GaLaTe2 (P21/m) by a photodiode's simulation (drift-diffusion, with HSE06's gap and carriers and r2SCAN+rVV10's spectrum) (remark: for evenly absorbed light, since the calculation absorbs none) -> photodiode cut-off frequency 16.49 GHz, photodiode saturation current density 13594.7 A/cm²
Ga2Ir2Y (P4/nmm) by r²SCAN -> net spin moment 0.00 μ_B/atom
Al2CS (I-42d) by r²SCAN -> κ_L along the highest-κ direction at 300 K (r2SCAN, BTE) 69.46 W/(m·K), relative increase in r²SCAN κ_lat at T = 300 K on removing phonon-isotope scattering 1.83 %
Cu3O12V4 (Im-3) by r²SCAN -> incompressibility 243 GPa
V3Al2B2 (Cmmm) by r²SCAN -> incompressibility 160 GPa
In4Mg4Sr5 (I4/m) by r²SCAN -> crystallographic density D_x 3.93 g/cm3, cohesion energy 2.32 eV per atom
ordered AgCd0.5Zn1.5GaSe4 (P1) by r²SCAN -> net spin moment 0.00 μ_B/atom
B33 AlZr by r2SCAN, with independent particles -> extinction coefficient k of the film at 365 nm 2.32, index of refraction of the film at 365 nm 2.78
Ba2P4SrZn2 (C2/m) by HSE -> calculated band-gap energy 0.51 eV
Sc3S2 (R-3m) by r2SCAN+rVV10 -> crystallographic density D_x 3.41 g/cm3, E_hull (compound itself excluded from the hull) 10 meV atom⁻¹, cohesion energy 5.48 eV per atom, total density of states (TDOS) at E_F 0.55 per eV per atom
Hf3Ni3Sb4 (I-43d), (211) facet, no spin by r²SCAN (remark: may be polar) -> E_surf 1.35 J/m²
BrI2OW (C2/m) by HSE -> V/N 33.5 Å^3/atom